| Compound | System | Functional | Remark | Result |
|---|---|---|---|---|
| SiO2(101) surface (α-cristobalite) bearing 4.9 OH/nm² as single silanols | reaction Sn-O-H* + Hf(NMe2)4 → Sn-O-Hf(NMe2)3* + HNMe2 (next cycle's ligand exchange; following O-H* + SnCl4 → O-SnCl3* + HCl and then O-SnCl3* + H2O → O-SnCl2(OH)* + HCl and then O-SnCl2(OH)* + H2O → O-SnCl(OH)2* + HCl and then O-SnCl(OH)2* + H2O → O-Sn(OH)3* + HCl; the grafted Sn is bonded to one O and one OH of the surface), surface cell area 1.63 nm² | r²SCAN+rVV10 | not checked against measurements | adsorption energy before reaction (negative if bound) -2.62 eV |
| otherwise Cl-terminated Si(001)-(2×1) | reaction SiH2Cl2(g) → SiH2Cl* + Cl* (dissociative adsorption) at the two atoms of one dimer (bare Si and bare Si), surface cell area 2.36 nm² | rev-vdW-DF2//r²SCAN+rVV10 | not checked against measurements | adsorption energy before reaction (negative if bound) -0.64 eV; reaction energy (from the separated reactants to the product) -2.09 eV |
| clean Si0.5Ge0.5(001) 2x1 | reaction Si2H6(g) → Si2H5* + H* (dissociative adsorption) at the two atoms of one dimer (bare Si and bare Si), surface cell area 2.46 nm² | r²SCAN+rVV10 | not checked against measurements; one random arrangement of the alloy | adsorption energy before reaction (negative if bound) -0.65 eV; reaction energy (from the separated reactants to the product) -2.44 eV |